Simulation summary

| Formula | Case | Theory | Remark | Result |
|---|---|---|---|---|
| amorphous In-Ga oxide (In:Ga = 2:1) | O atom (bonded to 2 In and 1 Ga; to 3 In and 1 Ga without the defect; 1.78 Å from the defect) at an O vacancy (charge +2; the missing O was bonded to 2 In and 1 Ga; nearest metals Ga at 2.0 Å, In at 2.3 Å, In at 2.5 Å, Ga at 2.7 Å and In at 3.0 Å) | LAK on r2SCAN geometries | such values missed their lab check; a learned potential made the glass | ¹⁷O quadrupolar coupling constant C_Q 4.48 MHz |
| amorphous In-Ga-Zn-O (In:Ga:Zn = 1:1:2) | O atom (bonded to 2 In and 1 Zn; 3.42 Å from the defect) at an O vacancy holding one H (charge +1; as H on metal; the missing O was bonded to 2 In and 2 Zn; nearest metals Zn at 1.7 Å, In at 2.2 Å, In at 2.5 Å, Zn at 2.7 Å and Ga at 3.2 Å) | HSE06 on r2SCAN geometries | such values missed their lab check; a learned potential made the glass | ¹⁷O quadrupolar coupling constant C_Q 3.86 MHz |
| amorphous In-Ga-Zn-O (In:Ga:Zn = 2:1:2) | O atom (bonded to 2 In and 1 Ga; 3.64 Å from the defect) at an O vacancy (charge 0; the missing O was bonded to 1 In, 1 Ga and 1 Zn; nearest metals Ga at 1.7 Å, Zn at 1.8 Å, Zn at 2.6 Å, In at 2.9 Å and Ga at 3.7 Å) | LAK on r2SCAN geometries | such values missed their lab check; a learned potential made the glass | ¹⁷O quadrupolar coupling constant C_Q 5.35 MHz |
| amorphous In-Ga-Zn-O (In:Ga:Zn = 1:4:1) | O atom (bonded to 2 Ga and 1 Zn at 1.85 to 1.99 Å), defect-free, melt-quenched sample 3 | DFT (r2SCAN) | such values missed their lab check; a learned potential made the glass | ¹⁷O quadrupolar coupling constant C_Q 5.65 MHz; electric field gradient asymmetry parameter 0.45 |
| amorphous In-Zn-O with In:Zn = 2:1 | O atom (bonded to 3 In and 1 Zn; 3.27 Å from the defect) at an O vacancy holding one H (charge -1; as H on metal; the missing O was bonded to 4 In; nearest metals In at 2.0 Å, In at 2.2 Å, In at 2.3 Å, In at 2.6 Å and Zn at 3.5 Å) | DFT (r2SCAN) | such values missed their lab check; a learned potential made the glass; it may ionize in a larger cell; metals trap two of the electrons, and in HSE06 such forms are almost never as stable as charge +1; the sign means little, as η is near 1 | ¹⁷O quadrupolar coupling constant C_Q 1.63 MHz; electric field gradient asymmetry parameter 0.96 |
| amorphous In-Ga-O with In:Ga = 3:1 | O atom (bonded to 3 In and 1 Ga; 3.68 Å from the defect) at interstitial H (charge +1; as a hydroxyl; nearest metals In at 2.5 Å, In at 2.7 Å, In at 2.9 Å, In at 3.2 Å and In at 3.3 Å) | LAK on r2SCAN geometries | such values missed their lab check; a learned potential made the glass | ¹⁷O quadrupolar coupling constant C_Q -1.75 MHz |
| a-InGaZnO4 obtained at a quenching rate of 3 K ps⁻¹ | O atom (bonded to 1 In and 2 Ga; 3.09 Å from the defect) at an O vacancy (charge 0; the missing O was bonded to 1 In, 1 Ga and 1 Zn; nearest metals Ga at 1.6 Å, Zn at 1.6 Å, In at 1.9 Å, Ga at 3.5 Å and Ga at 3.6 Å) | HSE06 on r2SCAN geometries | such values missed their lab check; a learned potential made the glass | ¹⁷O quadrupolar coupling constant C_Q 6.02 MHz |
| amorphous In-Ga-Zn-O (In:Ga:Zn = 2:3:1) | O atom (neighbours Ga at 1.83 Å (which has 4 O), Ga at 1.85 Å (4 O), In at 2.27 Å (6 O); H at 2.21 Å; 2.22 Å from the defect) at interstitial H (charge -1; as H on metal; nearest metals Ga at 1.5 Å, Ga at 2.5 Å, Ga at 2.7 Å, In at 2.9 Å and In at 3.2 Å) | LAK on r2SCAN geometries | such values missed their lab check; a learned potential made the glass; usually not the lowest form at this charge | ¹⁷O quadrupolar coupling constant C_Q 6.99 MHz; electric field gradient asymmetry parameter 0.47 |